Computed values

- TlIn₄Cl₂Br₃ in C2/m: PBEsol (remark: doubtful: the cell and its end members may not have kept one structure) alloy formation enthalpy from the C2/m parent compounds Tl₅Cl₂Br₃ and In₅Cl₂Br₃ -0.201 meV/atom